First-principles data

formula & symmetry & system & functional & remark & result \\
\hline
SnGeS$_{2}$Se$_{2}$ & P3m1 & neutral Se on the S site (next to 3 Ge), 24-atom cell, from the pure elements & r²SCAN+D3(BJ) & - & formation energy 0.1 eV \\
Al$_{2}$BPAs$_{2}$ & P3m1 & (11-20) face, 9.4 Å film & HSE & - & EA 4.3 eV \\
Chevrel-phase Mo$_{3}$Se$_{4}$ & - & Ti on the Mo site, 1 in 12 & HSE & - & substitution energy -1.9 eV \\
WRhPt & Imm2 & (100) surface, 6.8 Å film & r²SCAN & - & surface formation energy 2.8 J/m^2 \\
Zr$_{3}$TiN$_{4}$ & C2/m & O on the N site (next to 2 Ti and 4 Zr), 25% O & AM05 & - & DOS near E$_{F}$ (about ±0.4 eV) 0.388 states/eV per atom \\
KVCl$_{6}$ & F-43m & (110) face, 13.6 Å film & GGA-PBEsol & - & EA 6.4 eV \\
Nb$_{6}$Mo$_{5}$Ge & C2/m & W on the Mo site (site 3 of 3), 1 in 10 & r²SCAN-L & doubtful: it includes the strain energy of another functional's geometry & substitution energy 0.2 eV \\
La$_{6}$In$_{2}$C & Fm-3m & Cd on the In site, 1 in 8 & GGA-PBEsol & - & substitution energy 0.8 eV \\
Ga$_{3}$Al$_{5}$P$_{8}$ & R3m & Zn on the Ga site (site 1 of 3), 1 in 9 & r²SCAN & - & computed largest energy gap near the Fermi level 1.476 eV; computed HOMO-LUMO gap 0.000 eV \\
ZrTi$_{2}$Sn$_{2}$S$_{10}$ & C2/m & 2D form, 2 layers & r²SCAN+D3(BJ) & - & VBM depth below vacuum 6.7 eV \\
SnSi$_{7}$C$_{8}$ & Fmm2 & In on the Si site (site 1 of 3), 1 in 14 & r²SCAN & doubtful & total spin moment m$_{s}$ of the cell 0.278 Bohr magnetons; maximum local spin moment 0.054 Bohr magnetons \\
Hf2TaRu & P4/mmm & (110) surface, 9.1 Å film & r²SCAN & - & DOS near E$_{F}$ (about ±0.2 eV) 0.830 states/eV per atom \\